Computed values

At the r²SCAN+rVV10 level, bulk polar (Pca21) Hf0.5Zr0.5O2 (ordered alloy, stress-free) (remark: not checked against measurements) shows a spontaneous polarization normal to (001) (counted from cubic fluorite) of 54.7 μC/cm².